DFT results

r²SCAN+rVV10 gives a (010)-oriented surface of Bi2MnMgS4Cl2 in C2/m, no. 12 (5.7-Å-thick slab) (remark: not the ground state) a computed band gap of 0.88 eV. hybrid DFT (HSE06) predicts that Co2CuSrF8 in Cmmm, no. 65 has a computed band gap of 2.84 eV. hybrid DFT (HSE06) predicts that a (10-10)-oriented surface of GaAg2AuLa4 in R-3m, no. 166 (7.6-Å-thick slab) has a computed band gap of 0.00 eV. hybrid DFT (HSE06) predicts that InNb3 in Pm-3n, no. 223 has a computed band gap of 0.00 eV. In the lab, it shows a band gap of 0 eV (a metal, no gap).